When rhombohedral Ti3Mo3Co7 in R3m, #160 is calculated with PET-OMat-S (machine-learned potential), the formation energy is -0.18 eV per atom.
When cubic CaMgGe in F-43m, #216 is calculated with vdW-DF-cx, the formation energy is -0.56 eV per atom.
We ran DFT (PBEsol) on a 2D sheet of HfSnSe4 (remark: doubtful: it includes the strain energy of another functional's geometry) and found that its formation energy is -0.76 eV per atom.
We ran LAK on tetragonal FeCo2Ni in P4/mmm, #123 (remark: doubtful: it includes the strain energy of another functional's geometry) and found that its formation energy is -0.07 eV per atom.
We ran DFT (r2SCAN) on hexagonal NaB in P63/mmc, #194 and found that its formation energy is 0.04 eV per atom.
When monoclinic Pt2PdNiSi4 in Pm, #6 is calculated with DFT (PBEsol), the formation energy is -0.66 eV per atom.
We ran BLYP on tetragonal LiAg2Al in P4/mmm, #123 and found that its formation energy is -0.24 eV per atom.
We ran DFT (PBEsol) on tetragonal TlGaBi2 in P4/mmm, #123 and found that its formation energy is 0.06 eV per atom.
When cubic LiCo2Sn in Fm-3m, #225 is calculated with BLYP, the formation energy is 0.01 eV per atom.
When monoclinic ordered Ga2S1.5Te1.5 in Cm, #8 is calculated with PET-OMat-S (machine-learned potential) (remark: doubtful: it includes the strain energy of another functional's geometry), the formation energy is -0.35 eV per atom.
When hexagonal ordered W0.75Mo0.25S2 in P-6m2, #187 is calculated with PET-OMat-S (machine-learned potential) (remark: doubtful: it includes the strain energy of another functional's geometry), the formation energy is -0.81 eV per atom.
When monoclinic titanium orthosilicate (TiSiO4) in P21/c, #14 is calculated with DFT (r2SCAN), the formation energy is -3.07 eV per atom.